First-principles data

Calculations on a surface Ir atom (bonded to H and 9 Ir; level with the adsorbate-free surface's top heavy atom; one of 2 alike) beside reacted dicobalt hexacarbonyl tert-butylacetylene (split into C10H9Co2O4 (on Ir), 2 × CO (on Ir) and H (on Ir)) on clean (111) surface of iridium (at a coverage of 0.63/nm²) with r2SCAN ΔSCF on r2SCAN+rVV10 geometries (remark: its lab check passed, but had no case like this; other products may be lower) yield an Ir 4f7/2 binding energy (referenced to the Fermi level, calibrated to one measured line) of 60.33 eV, an Ir 4f7/2 binding energy shift relative to the substrate peak of -0.48 eV, an initial-state component of the Ir 4f7/2 binding energy shift with respect to the substrate line of -0.49 eV and an Ir 4f7/2 final-state shift vs. the substrate line of 0.01 eV.